Simulation summary

When La4Si2O7S3 (space group I41/amd) is calculated with r²SCAN, the incompressibility is 113 GPa. When HfTa3O6 (space group R-3) is calculated with r²SCAN, the incompressibility is 158 GPa. We ran r²SCAN on Na4Au2O (space group I4/mmm, no. 139) and found that its incompressibility is 50 GPa. We ran r²SCAN on Ge5Si11 (space group P1) and found that its incompressibility is 89 GPa. When FeAuO2 (space group P63/mmc) is calculated with r2SCAN+U, the incompressibility is 165 GPa. When MgAl2Si2 (space group P-3m1, no. 164) is calculated with r2SCAN+rVV10, the incompressibility is 71 GPa. We ran r²SCAN on Mg5ZrTa2N8 (space group P-1, no. 2) and found that its incompressibility is 201 GPa. When TiV2C3 (space group P21/m, no. 11) is calculated with GGA-PBEsol, the incompressibility is 309 GPa. We ran r²SCAN on AgIn2AlO5 (space group P-6m2, no. 187) and found that its incompressibility is 166 GPa. When ScHfAl (space group P63/mmc) is calculated with r²SCAN, the incompressibility is 93 GPa. When GeSiTe3 (space group R-3, no. 148) is calculated with r2SCAN+D4, the incompressibility is 28 GPa. In experiments on MgAg (Pm-3m), the bulk modulus is 68.6 GPa (beta', single crystal, 77 K, from single-crystal elastic constants). When B2 MgAg (space group Pm-3m) is calculated with r²SCAN, the incompressibility is 71 GPa.